{"compound": "Sc4CSe2S", "space_group": "I-4m2", "method": "LDA", "near-Fermi-level density of states (DOS, window half-width ≈ 0.4 eV) [states/eV per atom]": 0.358}
{"compound": "Sc5TiIn6", "space_group": "Immm", "method": "SOGGA", "remark": "doubtful: it includes the strain energy of another functional's geometry", "E_f [eV/atom]": -0.44}
{"compound": "IrPTe", "space_group": "P21/c", "method": "PBEsol", "remark": "without LO-TO splitting", "highest phonon wavenumber at q = 0 (without LO–TO splitting) [cm-1]": 434}
{"compound": "Mg2AgAlTe4", "space_group": "I-42m", "system": "Sb dopant on a Te site, 1 in 20", "method": "LDA", "net spin magnetic moment per cell [μ_B]": 0.995, "maximum spin magnetic moment on a single atom [μ_B]": 0.419}